Compound & Space group & Theory & Rigidity modulus [GPa] & Tensile modulus [GPa] \\
\hline
VFeO4 & C2/m, #12 & r2SCAN+U & 53 & 142 \\
D03 CoFe3 & Fm-3m, #225 & r²SCAN & 100 & 258 \\
VBa15P48 & P1, #1 & r2SCAN+rVV10 & 25 & 64 \\
Bi8Ga15NiP8 & C2, #5 & r2SCAN+rVV10 & 32 & 81 \\
NbInO3 & R-3, #148 & r2SCAN+rVV10 & 22 & 55 \\
CaCs2Br4 & I4/mmm, #139 & r²SCAN & 7 & 19 \\
W3Sn4CoCu24S32 & I-42m, #121 & r²SCAN & 27 & 73 \\
Ru3W & P6_3/mmc, #194 & r²SCAN & 176 & 449 \\